optB88-vdW//r2SCAN+rVV10 run on amorphous HfO2 with 6.7 OH per nm², reaction Hf(NMe2)4 → HfC8H24N4(H)* (in which the surface's O-H bond parts, with what it took from the surface in brackets; Hf(NMe2)4 = tetrakis(dimethylamido)hafnium) at a full inhibitor layer of benzoic acid (bound by PhCOOH + OH* → C7H5O2* + H2O; 5.0 per nm²), less one molecule per cell,, 1.19 nm² cell (remark: not checked against measurements; one patch of a glass that a learned potential made) finished: reaction energy (from the separated reactants to the adsorbed products) = -0.51 eV